Pt growth on Pt(111) by thermal ALD, half-cycle A: PtF6, half-cycle B: SiH4 (doses: 10 Pa for 2 s then 100 Pa for 10 s, with 5 s purges) was studied in a mean-field microkinetic model on rev-vdW-DF2 (worse than guessing on published processes) (remark: this model missed its lab check; some by-products' volatility is assumed; saturation is unsure, as dense layers rebuild the surface; by-products leave only because the model's crowding weakens their binding; self-limited growth; the outcome rests on a by-product's vapour pressure, which is very unsure), where its net Pt deposition per ALD cycle at 100 °C equals 4.5 atoms/nm².